compound  symmetry  case  functional  result  measured
orthorhombic O4 Sn1 Zr1  Cmmm, no. 65  temperature: 300  Boltzmann equation in PET-MAD, on a structure that the potential relaxed and DFT didn't  average lattice thermal conductivity at 300 K from the Boltzmann transport equation with a machine-learned potential 29.43 W/(m K); highest principal lattice thermal conductivity at 300 K from the Peierls–Boltzmann equation with a machine-learned force field 39.86 W/(m K); LTC in the most thermally resistive direction at 300 K from the phonon Boltzmann equation with MLIP force constants 23.14 W/(m K); κph anisotropy ratio (max/min, 300 K, MLFF + BTE) 1.72; average isotopically pure lattice thermal conductivity at 300 K (BTE, machine-learning potential) 30.32 W/(m K); average phonon broadening relative to mode frequency at 300 K from the BTE with a machine-learning force field 1.20 %  -
AgCdP  F-43m  -  r2SCAN meta-GGA  E_f 0.00 eV atom⁻¹  -
tetragonal Cu1 Sn4 Ti2  P4/mbm, no. 127  -  r2SCAN meta-GGA  density ρ 7.21 g cm⁻³; E_hull (compound itself excluded from the hull) 83 meV per atom; atomization energy per atom 3.89 eV atom⁻¹; density of states at the Fermi level 0.31 per eV per atom  -
orthorhombic B4 Mn1 Nd1(021) surface  Pbam, no. 55  -  r2SCAN meta-GGA  surface energy σ 2.13 J m⁻²  -
rhombohedral In1 O3 Ta1  R-3, no. 148  element: O  HSE06, with a core hole and no reference  mean O 1s BE (HSE06 with a core hole) 529.85 eV  -
BeB2O4  I-42d  -  r2SCAN meta-GGA  volume per atom 6.5 Å³ per atom  -
Au2In3Ga  P-4m2  -  r2SCAN meta-GGA  net magnetic moment μ 0.00 μ_B/atom  -
tetragonal calcium tungstate (CaWO4)  I4_1/amd, no. 141  -  r2SCAN0  E_f -2.76 eV atom⁻¹  CaWO4 (I41/a): formation enthalpy = -387 kcal/mol (298 K)
triclinic As2 Ca3 O6(010) surface  P-1, no. 2  -  r2SCAN meta-GGA  ionization energy 5.64 eV  -
rhombohedral La3 Mo1 O6  R-3, no. 148  -  r2SCAN+U  volume per atom 16.5 Å³ per atom  -
rhombohedral K1 Mo2 N12 Nb1 Si6  R32, no. 155  -  r2SCAN meta-GGA  net magnetic moment μ 0.00 μ_B/atom  -
monoclinic bismuth triborate (BiB3O6)  P2_1, no. 4  -  r2SCAN meta-GGA  density ρ 6.31 g cm⁻³; E_hull (compound itself excluded from the hull) 16 meV per atom; atomization energy per atom 6.08 eV atom⁻¹  BiB3O6 (C2): density = 5.01 g/cm³
VW7  Im-3m  -  r2SCAN+rVV10  volume per atom 15.5 Å³ per atom  -
rhombohedral Hf2 Os2 Pd1 Pt1 Sb4 Zr2  R3m, no. 160  -  r2SCAN meta-GGA  net magnetic moment μ 0.00 μ_B/atom  -
orthorhombic Os1 Re14 Ru1  Amm2, no. 38  -  r2SCAN meta-GGA  net magnetic moment μ 0.00 μ_B/atom  -
Mn4SbTe4  I-4  -  r2SCAN meta-GGA  density ρ 4.98 g cm⁻³; E_hull (compound itself excluded from the hull) 259 meV per atom; atomization energy per atom 3.01 eV atom⁻¹; density of states at the Fermi level 0.30 per eV per atom  -